Computed values

Within r²SCAN, Mg2Ir2Zn [P4/mbm] is found to have a density of states at the Fermi energy including spin-orbit interaction of 0.53 per eV per atom and a cohesive energy including spin-orbit coupling of 3.85 eV/atom.